Relaxed structures from a DFT study of the Si vacancy at the C core of the 90° Shockley partial in SiC (F-43m)

They can include metastable forms and reference structures, such as a clean host or a free molecule. Learned potentials proposed many of the starting structures, and made any amorphous part.

The defect in the dipole's cell (C288Si287), relaxed in r2SCAN:
575
Lattice="15.0888 -15.1411 0.0158 16.9147 15.1411 -0.0209 0 0 12.3218" pbc="T T T"
C 15.707 -12.925 0.018
Si 17.456 -12.287 0.017
C 12.055 -10.414 0.015
C 17.393 -10.399 0.01
Si 13.837 -9.777 0.013
C 8.445 -7.902 0.014
C 13.823 -7.882 0.008
Si 15.608 -7.253 0.006
C 15.645 -5.362 0.004
Si 22.679 -4.794 0.017
Si 6.599 -4.704 0.012
C 22.699 -2.933 0.011
C 6.522 -2.81 0.009
C 27.78 -2.845 0.027
Si 2.865 -2.199 0.017
Si 14.037 -2.195 0
Si 29.509 -2.205 0.014
C 2.605 -0.311 0.038
C 14.302 -0.311 0.001
Si 0.796 0.323 0.014
Si 27.368 0.305 0.03
Si 6.049 0.358 0.021
C 27.268 2.188 0.023
Si 23.577 2.631 0.022
Si 29.045 2.831 0.007
Si 12.826 2.905 -0.003
C 23.579 4.598 -0.008
C 18.157 4.731 -0.006
C 12.866 4.773 0.002
Si 19.955 5.345 -0.004
Si 25.36 5.302 0.002
Si 14.627 5.387 -0.001
C 9.335 7.249 -0.007
C 19.968 7.244 -0.002
C 14.63 7.267 0.005
Si 11.094 7.871 0.017
Si 16.395 7.894 -0.001
Si 21.76 7.869 0.001
C 11.061 9.739 0.043
C 16.353 9.782 0.001
C 21.731 9.775 -0.004
Si 12.793 10.403 0.013
Si 18.119 10.409 -0.004
C 18.018 12.299 -0.007
Si 10.917 0.504 0.137
Si 24.403 -2.216 0.16
Si 8.815 0.505 1.166
C 9.409 -2.735 1.449
C 20.03 -10.369 1.531
Si 16.506 -9.772 1.55
C 11.133 -7.886 1.549
C 16.49 -7.885 1.546
C 21.774 -7.883 1.535
Si 12.932 -7.251 1.55
Si 18.26 -7.253 1.543
Si 23.543 -7.287 1.546
C 12.967 -5.35 1.548
C 18.288 -5.372 1.542
C 7.55 -5.309 1.547
Si 20.062 -4.759 1.542
Si 9.367 -4.666 1.509
Si 14.774 -4.727 1.545
C 20.143 -2.878 1.537
C 14.883 -2.833 1.545
Si 21.917 -2.284 1.548
Si 16.704 -2.202 1.535
Si 11.34 -2.15 1.526
C 22.27 -0.415 1.469
C 16.954 -0.316 1.521
Si 18.79 0.306 1.492
Si 30.138 0.317 1.526
C 3.259 2.226 1.538
C 13.651 2.225 1.537
C 18.976 2.195 1.516
C 8.45 2.319 1.466
Si 20.815 2.788 1.516
Si 4.982 2.901 1.519
Si 15.429 2.855 1.535
Si 10.201 2.951 1.523
C 15.495 4.743 1.537
C 20.857 4.692 1.527
C 26.254 4.662 1.545
C 10.219 4.8 1.535
Si 22.674 5.277 1.543
Si 6.696 5.401 1.507
Si 11.986 5.392 1.54
Si 17.276 5.37 1.534
C 22.677 7.217 1.535
C 17.287 7.262 1.538
Si 13.738 7.892 1.543
Si 19.07 7.887 1.536
C 13.696 9.775 1.545
C 19.036 9.784 1.537
Si 15.447 10.41 1.538
Si 20.818 10.422 1.535
C 15.346 12.296 1.529
Si 17.091 12.935 1.528
C 16.863 14.825 1.52
C 13.051 -12.929 1.559
Si 14.813 -12.296 1.559
C 14.739 -10.405 1.553
Si 11.138 -9.803 1.558
Si 7.548 -7.247 1.555
C 23.532 -5.44 1.552
Si 25.268 -4.793 1.606
C 3.819 -2.82 1.559
Si 26.91 -2.227 1.602
Si 5.605 -2.15 1.571
C 26.596 -0.39 1.577
C 5.332 -0.261 1.617
C 11.761 -0.297 1.588
Si 3.474 0.34 1.569
Si 13.506 0.333 1.556
C 24.455 1.993 1.577
Si 26.295 2.725 1.561
C 11.982 7.258 1.551
C 25.219 -2.931 1.684
Si 24.233 0.025 1.739
C 9.093 -0.277 2.894
Si 8.6 -2.105 3.022
C 19.591 -0.339 3.041
Si 21.421 0.252 2.977
Si 27.493 0.285 3.044
Si 7.578 2.946 3.015
C 7.579 4.801 3.041
C 15.714 -12.927 3.098
Si 17.464 -12.289 3.098
C 12.061 -10.411 3.096
C 17.395 -10.404 3.09
Si 13.841 -9.776 3.092
Si 19.149 -9.763 3.082
C 8.445 -7.893 3.095
C 13.827 -7.882 3.088
C 19.13 -7.891 3.082
Si 15.61 -7.253 3.086
Si 20.893 -7.277 3.078
Si 10.238 -7.232 3.085
C 15.647 -5.363 3.084
C 20.899 -5.422 3.082
C 10.257 -5.304 3.072
Si 22.664 -4.851 3.089
Si 12.082 -4.702 3.087
Si 17.432 -4.733 3.081
Si 6.651 -4.645 3.093
C 22.673 -3.031 3.086
C 27.833 -2.884 3.109
C 12.167 -2.803 3.095
C 17.539 -2.846 3.077
C 6.642 -2.675 3.093
Si 2.858 -2.202 3.092
Si 14.029 -2.187 3.088
Si 19.332 -2.223 3.071
C 2.614 -0.31 3.092
C 14.305 -0.303 3.108
C 29.333 -0.322 3.071
Si 0.81 0.322 3.079
Si 10.867 0.349 3.09
Si 16.117 0.327 3.079
C 21.686 2.138 3.068
C 11.016 2.241 3.058
C 16.292 2.216 3.071
C 27.273 2.182 3.089
C 5.822 2.348 3.071
Si 23.566 2.67 3.126
Si 18.097 2.839 3.061
Si 29.047 2.834 3.078
Si 12.791 2.861 3.072
C 23.569 4.626 3.097
C 12.844 4.744 3.079
C 18.164 4.734 3.069
Si 19.964 5.349 3.068
Si 25.36 5.316 3.083
Si 9.341 5.403 3.071
Si 14.616 5.373 3.077
C 9.334 7.257 3.078
C 14.621 7.257 3.081
C 19.978 7.256 3.073
Si 11.098 7.866 3.093
Si 16.39 7.889 3.078
Si 21.777 7.885 3.074
C 11.076 9.724 3.113
C 16.349 9.778 3.078
C 21.762 9.815 3.072
Si 12.813 10.383 3.093
Si 18.116 10.407 3.075
C 18.014 12.297 3.07
Si 14.457 12.93 3.075
Si 6.009 0.497 3.22
Si 24.356 -2.361 3.277
C 23.896 -0.558 3.729
Si 8.105 0.508 4.252
C 22.35 -0.509 4.388
C 13.051 -12.93 4.642
Si 14.816 -12.296 4.64
C 14.74 -10.405 4.634
C 20.029 -10.366 4.632
Si 11.155 -9.777 4.633
Si 16.507 -9.773 4.63
C 11.143 -7.87 4.625
C 16.49 -7.885 4.627
C 21.776 -7.883 4.619
Si 18.26 -7.255 4.622
Si 23.544 -7.284 4.635
Si 7.546 -7.239 4.633
Si 12.938 -7.245 4.626
C 18.287 -5.375 4.621
C 23.543 -5.431 4.642
C 7.549 -5.306 4.633
C 12.973 -5.349 4.622
Si 20.061 -4.767 4.618
Si 9.364 -4.664 4.623
Si 14.777 -4.726 4.623
C 20.139 -2.893 4.614
C 3.8 -2.839 4.628
C 14.889 -2.837 4.621
C 9.402 -2.735 4.62
Si 21.913 -2.329 4.6
Si 26.966 -2.265 4.647
Si 5.57 -2.151 4.632
Si 16.704 -2.201 4.616
C 26.777 -0.375 4.593
C 16.957 -0.316 4.612
Si 13.443 0.345 4.644
Si 18.77 0.312 4.584
Si 30.183 0.317 4.609
C 3.252 2.226 4.628
C 13.639 2.228 4.617
C 18.963 2.202 4.602
C 8.438 2.319 4.55
Si 20.793 2.807 4.593
Si 26.355 2.809 4.638
Si 4.978 2.906 4.623
Si 10.194 2.904 4.596
Si 15.427 2.853 4.61
C 15.492 4.743 4.616
C 20.849 4.708 4.61
C 26.286 4.712 4.624
C 10.214 4.771 4.606
Si 22.661 5.312 4.62
Si 6.698 5.398 4.593
Si 11.98 5.38 4.621
Si 17.276 5.367 4.612
C 11.979 7.248 4.632
C 22.671 7.238 4.617
C 17.285 7.259 4.617
Si 13.74 7.88 4.625
Si 19.068 7.883 4.615
C 13.705 9.754 4.629
C 19.03 9.778 4.615
Si 15.453 10.403 4.622
Si 20.812 10.412 4.613
C 15.363 12.29 4.618
Si 17.105 12.933 4.615
C 16.904 14.826 4.61
Si 25.3 -4.828 4.682
C 25.289 -2.985 4.741
Si 11.297 -2.151 4.65
C 5.156 -0.287 4.687
C 11.58 -0.266 4.693
Si 3.41 0.331 4.655
C 24.578 2.119 4.71
Si 25.024 0.242 4.927
C 7.822 -0.286 5.964
Si 21.535 0.254 6.021
Si 19.342 -2.221 6.143
Si 8.317 -2.14 6.095
C 19.653 -0.339 6.092
Si 16.107 0.326 6.145
Si 27.578 0.271 6.117
C 21.702 2.152 6.115
C 5.873 2.253 6.148
Si 18.088 2.842 6.142
Si 7.587 2.932 6.103
C 7.578 4.789 6.128
Si 9.342 5.388 6.147
C 15.712 -12.926 6.184
Si 17.46 -12.286 6.18
C 12.06 -10.41 6.176
C 17.396 -10.398 6.172
Si 13.841 -9.774 6.174
Si 19.149 -9.744 6.164
C 8.445 -7.883 6.176
C 13.826 -7.88 6.169
C 19.137 -7.87 6.163
Si 15.61 -7.252 6.167
Si 20.906 -7.255 6.159
Si 10.243 -7.238 6.165
C 15.646 -5.361 6.165
C 20.926 -5.382 6.162
C 10.272 -5.327 6.152
Si 22.698 -4.788 6.177
Si 6.599 -4.701 6.173
Si 12.091 -4.712 6.162
Si 17.434 -4.732 6.161
C 22.755 -2.903 6.174
C 27.843 -2.909 6.185
C 6.521 -2.809 6.17
C 12.197 -2.82 6.16
C 17.542 -2.842 6.156
Si 2.868 -2.201 6.182
Si 14.037 -2.193 6.16
C 2.612 -0.312 6.209
C 14.303 -0.309 6.16
C 29.367 -0.333 6.158
Si 0.809 0.321 6.189
Si 6.046 0.357 6.183
C 16.284 2.216 6.151
C 27.278 2.165 6.176
C 11.073 2.349 6.152
Si 23.553 2.751 6.182
Si 29.052 2.836 6.166
Si 12.825 2.906 6.157
C 18.157 4.733 6.153
C 23.558 4.672 6.17
C 12.865 4.774 6.163
Si 19.956 5.348 6.151
Si 25.357 5.332 6.159
Si 14.627 5.387 6.16
C 9.337 7.243 6.157
C 19.967 7.247 6.157
C 14.628 7.266 6.168
Si 11.1 7.856 6.18
Si 16.395 7.893 6.161
Si 21.759 7.872 6.159
C 11.077 9.716 6.21
C 16.353 9.78 6.165
C 21.731 9.777 6.156
Si 12.82 10.363 6.173
Si 18.12 10.408 6.16
C 18.021 12.298 6.161
Si 14.467 12.914 6.162
Si 24.525 -2.328 6.316
Si 10.917 0.503 6.297
C 25.069 -0.509 6.738
Si 8.815 0.504 7.327
C 26.576 -0.484 7.501
C 9.409 -2.734 7.611
C 22.188 -0.383 7.636
C 8.45 2.318 7.627
C 13.055 -12.931 7.723
Si 14.818 -12.294 7.722
C 14.74 -10.405 7.715
C 20.031 -10.368 7.693
Si 11.136 -9.8 7.714
Si 16.508 -9.771 7.711
C 11.132 -7.884 7.709
C 16.492 -7.883 7.707
C 21.775 -7.881 7.697
Si 12.932 -7.251 7.71
Si 23.543 -7.29 7.709
Si 7.547 -7.239 7.719
Si 18.262 -7.25 7.704
C 18.293 -5.367 7.701
C 23.538 -5.44 7.717
C 7.549 -5.304 7.71
C 12.967 -5.35 7.708
Si 20.067 -4.752 7.7
Si 9.367 -4.663 7.67
Si 14.773 -4.726 7.705
C 20.153 -2.868 7.69
C 3.819 -2.82 7.724
C 14.882 -2.833 7.706
Si 21.927 -2.272 7.697
Si 26.957 -2.318 7.724
Si 16.701 -2.201 7.695
Si 5.606 -2.15 7.734
Si 11.34 -2.149 7.687
C 11.762 -0.296 7.749
C 16.95 -0.315 7.682
Si 3.476 0.34 7.738
Si 13.507 0.333 7.717
Si 18.779 0.31 7.65
Si 30.15 0.317 7.71
C 3.261 2.227 7.703
C 13.651 2.226 7.698
C 18.967 2.198 7.677
Si 26.28 2.74 7.705
Si 20.798 2.8 7.671
Si 4.983 2.902 7.682
Si 10.201 2.949 7.684
Si 15.43 2.855 7.696
C 15.495 4.744 7.7
C 20.851 4.702 7.69
C 26.248 4.669 7.696
C 10.219 4.798 7.698
Si 22.66 5.309 7.712
Si 6.697 5.402 7.668
Si 11.987 5.389 7.705
Si 17.277 5.369 7.696
C 22.672 7.236 7.706
C 11.982 7.253 7.72
C 17.287 7.261 7.701
Si 13.739 7.886 7.713
Si 19.07 7.887 7.699
C 13.699 9.766 7.725
C 19.036 9.784 7.701
Si 15.45 10.403 7.71
Si 20.818 10.422 7.699
C 15.352 12.29 7.711
Si 17.095 12.932 7.704
C 16.868 14.823 7.707
Si 25.285 -4.833 7.783
C 5.332 -0.261 7.782
C 24.394 2.104 7.774
C 25.26 -2.99 7.868
Si 23.935 0.247 7.95
C 9.094 -0.277 9.055
Si 27.332 0.29 9.149
Si 19.151 -9.76 9.243
C 13.823 -7.886 9.248
C 19.133 -7.885 9.243
Si 15.608 -7.254 9.246
Si 20.896 -7.269 9.239
Si 10.236 -7.236 9.246
C 15.646 -5.364 9.244
C 20.906 -5.407 9.24
C 10.256 -5.306 9.233
Si 22.67 -4.83 9.247
Si 12.081 -4.704 9.248
Si 17.432 -4.733 9.24
C 22.684 -2.991 9.236
C 17.538 -2.845 9.235
Si 14.028 -2.188 9.249
Si 19.329 -2.223 9.228
Si 8.601 -2.106 9.184
C 19.57 -0.337 9.211
C 29.213 -0.327 9.22
Si 16.116 0.326 9.243
Si 21.365 0.266 9.171
C 21.659 2.15 9.233
C 11.017 2.24 9.22
C 16.291 2.215 9.234
C 27.254 2.173 9.219
C 5.823 2.349 9.233
Si 18.094 2.839 9.226
Si 29.04 2.825 9.228
Si 7.579 2.946 9.176
Si 12.792 2.86 9.235
C 12.845 4.742 9.243
C 18.162 4.733 9.233
C 7.58 4.801 9.203
Si 25.356 5.311 9.245
Si 9.341 5.403 9.233
Si 14.617 5.372 9.242
Si 19.961 5.35 9.235
C 9.334 7.257 9.241
C 19.978 7.256 9.238
Si 16.391 7.888 9.244
Si 21.774 7.89 9.244
C 16.349 9.777 9.248
C 21.762 9.817 9.238
Si 18.116 10.406 9.242
C 18.012 12.296 9.241
C 15.713 -12.925 9.263
Si 17.464 -12.287 9.261
C 12.052 -10.42 9.253
C 17.396 -10.402 9.251
Si 13.836 -9.78 9.253
C 8.443 -7.898 9.257
Si 6.651 -4.645 9.256
C 27.805 -2.865 9.296
C 12.166 -2.804 9.256
C 6.643 -2.675 9.256
Si 2.857 -2.202 9.26
Si 29.522 -2.214 9.262
C 2.611 -0.31 9.262
C 14.305 -0.304 9.27
Si 0.805 0.323 9.255
Si 10.868 0.349 9.252
Si 23.523 2.715 9.3
C 23.557 4.644 9.28
C 14.622 7.257 9.25
Si 11.098 7.861 9.266
C 11.072 9.719 9.3
Si 12.803 10.383 9.273
Si 24.366 -2.323 9.407
Si 6.012 0.497 9.382
C 23.929 -0.431 9.89
Si 8.107 0.509 10.414
C 22.374 -0.465 10.551
C 24.951 0.338 10.638
C 26.408 -0.244 10.743
C 8.44 2.32 10.711
C 13.033 -12.93 10.797
Si 14.806 -12.299 10.799
C 14.734 -10.408 10.794
C 20.029 -10.365 10.792
Si 11.146 -9.797 10.794
Si 16.504 -9.774 10.791
C 11.135 -7.885 10.785
C 16.488 -7.886 10.787
C 21.774 -7.88 10.779
Si 12.933 -7.252 10.787
Si 18.259 -7.253 10.783
Si 23.541 -7.279 10.794
Si 7.546 -7.247 10.798
C 12.97 -5.354 10.783
C 18.288 -5.372 10.781
C 23.529 -5.425 10.801
C 7.549 -5.312 10.795
Si 20.062 -4.762 10.779
Si 9.364 -4.668 10.785
Si 14.775 -4.729 10.784
C 20.142 -2.881 10.768
C 3.802 -2.839 10.791
C 14.888 -2.839 10.782
C 9.402 -2.738 10.782
Si 21.917 -2.311 10.761
Si 5.571 -2.15 10.794
Si 11.297 -2.153 10.812
Si 16.704 -2.203 10.778
Si 26.864 -2.216 10.811
C 5.159 -0.287 10.848
C 16.955 -0.317 10.778
Si 3.413 0.332 10.816
Si 13.443 0.344 10.806
Si 18.765 0.31 10.762
Si 30.097 0.319 10.772
C 24.625 1.878 10.816
C 3.253 2.227 10.79
C 13.639 2.226 10.779
C 18.959 2.2 10.769
Si 20.785 2.805 10.77
Si 26.357 2.756 10.798
Si 4.978 2.907 10.784
Si 10.195 2.905 10.758
Si 15.427 2.851 10.774
C 15.493 4.74 10.779
C 20.847 4.705 10.779
C 26.266 4.67 10.78
C 10.215 4.772 10.768
Si 22.658 5.306 10.799
Si 6.698 5.4 10.753
Si 11.981 5.38 10.785
Si 17.276 5.366 10.775
C 11.98 7.249 10.8
C 22.67 7.232 10.787
C 17.287 7.257 10.78
Si 13.737 7.886 10.792
Si 19.069 7.882 10.779
C 13.695 9.769 10.802
C 19.032 9.776 10.778
Si 15.446 10.409 10.788
Si 20.812 10.413 10.777
C 15.341 12.3 10.785
Si 17.087 12.936 10.779
C 16.851 14.828 10.767
Si 25.27 -4.798 10.853
C 25.211 -2.934 10.917
C 11.58 -0.267 10.854
C 7.824 -0.287 12.125
Si 21.572 0.236 12.211
Si 19.146 -9.746 12.325
C 19.132 -7.874 12.324
Si 20.899 -7.26 12.32
Si 10.24 -7.249 12.327
C 20.913 -5.392 12.323
C 10.271 -5.334 12.312
Si 12.09 -4.716 12.323
Si 17.433 -4.733 12.322
C 12.196 -2.823 12.321
C 17.544 -2.844 12.317
Si 19.346 -2.222 12.309
Si 8.317 -2.141 12.256
C 19.666 -0.345 12.258
C 29.239 -0.319 12.306
Si 16.106 0.325 12.31
C 21.711 2.131 12.278
C 16.284 2.214 12.314
C 5.874 2.254 12.308
C 11.073 2.35 12.313
Si 18.088 2.84 12.309
Si 7.588 2.934 12.263
C 7.578 4.79 12.288
Si 9.343 5.392 12.306
